DFT results

| compound | symmetry | case | functional | remark | isotropic ³¹P hyperfine coupling a [MHz] | axial ³¹P hyperfine coupling b (A∥ = a + 2b) [MHz] |
|---|---|---|---|---|---|---|
| 3C-gallium phosphide | - | Os_Ga, charge 0, spin 1/2, about C3v symmetry, nucleus: P with 4 Ga at 2.36 Å, 6.0 Å from the atom with the most spin, mean of 3 alike | r2SCAN on HSE06 geometries | the isotropic part lacks core polarization | 67.1 | 6.53 |
| HfSiO4 | I41/amd | P on Si's site next to a vacancy of Si, charge 0, spin 1/2, about C1 symmetry, nucleus: P with 4 O at 1.54 to 1.55 Å, part of the defect, 4.4 Å from the atom with the most spin | PBEsol on HSE06 geometries | the isotropic part lacks core polarization; in a test radical the isotropic part was over 25% off the all-electron value | -0.32 | 0.43 |